Computed values

the product complex of the gas-phase ligand exchange TaHI4 + SiH4 → TaH2I3 + SiH3I, singlet by PBE0-D3(BJ)//ωB97X-D3(BJ) (remark: not checked against measurements) → H(298 K) − ΣH(free reactants, 298 K) 33.3 kJ mol⁻¹
intermediate of the gas-phase reaction Hf(N(CH3)2)4 + Si(NH2)4 → Hf(N(CH3)2)3(NH2) + Si(NH2)3(N(CH3)2), singlet, with both the old and the new bonds; second reactant: a molecular model of an amino group; surface modeled: silicon nitride by ωB97M-V//ωB97X-D3(BJ) (remark: not checked against measurements) → H(298 K) − ΣH(free reactants, 298 K) -79.4 kJ mol⁻¹
the product complex of the gas-phase ligand exchange MoCl5 + Al(N(CH3)2)3 → Mo(N(CH3)2)Cl4 + Al(N(CH3)2)2Cl, doublet by PBE0-D3(BJ)//ωB97X-D3(BJ) (remark: not checked against measurements) → H(298 K) − ΣH(free reactants, 298 K) -232.5 kJ mol⁻¹
reactant complex of the gas-phase oxidative addition Rh(C2H4)(acac) + H2S → RhH(C2H4)(acac)(SH), singlet; acac: acetylacetonate by PBE0-D3(BJ)//ωB97X-D3(BJ) (remark: not checked against measurements) → H(298 K) − ΣH(free reactants, 298 K) -131.9 kJ mol⁻¹
reactant complex of the gas-phase ligand exchange Co(tmeda)Cl2 + SiH2I2 → Co(tmeda)ClI + SiH2ClI, quartet; tmeda: tetramethylethylenediamine by r2SCAN-D4//ωB97X-D3(BJ) (remark: not checked against measurements) → H(298 K) − ΣH(free reactants, 298 K) -19.0 kJ mol⁻¹
product complex of the gas-phase ligand exchange W((CH3)3CN)2(N(CH3)2)2 + Si2H6 → WH((CH3)3CN)2(N(CH3)2) + CH3N(CH3)SiH2SiH3, spin-zero state by PBE0-D3(BJ)//ωB97X-D3(BJ) (remark: not checked against measurements) → H(298 K) − ΣH(free reactants, 298 K) -0.8 kJ mol⁻¹
the reactant complex of the gas-phase ligand exchange NbH2F3 + BH3 → NbH3F2 + BH2F, singlet by PBE0-D3(BJ)//ωB97X-D3(BJ) (remark: not checked against measurements) → H(298 K) − ΣH(free reactants, 298 K) -195.3 kJ mol⁻¹
product complex of the gas-phase abstraction Rh(EtCp)(CO)2 + F → Rh(cyclo[C(CHCH3)CHCHCHCH])(CO)2 + HF, total electron spin 1/2 by r2SCAN-D4//ωB97X-D3(BJ) (remark: not checked against measurements) → H(298 K) − ΣH(free reactants, 298 K) -243.5 kJ mol⁻¹